First-principles data

Crystal	System	Functional	on-site force constant of As along the softest direction [eV/Å²]	on-site force constant of As along the intermediate principal axis [eV/Å²]	As self-force constant along the stiffest principal axis [eV/Å²]
AlN (aluminum nitride)	As_Al, charge +2	HSE06 hybrid DFT	35.5	37.8	37.8